First-principles data

| Crystal | Space group | Functional | Br 4p orbital occupancy per atom | Band center ε_4p − E_VBM of occupied Br states [eV] |
|---|---|---|---|---|
| (NH4)4HgBr6 | #128 | r²SCAN+rVV10 | 5.6 | -1.04 |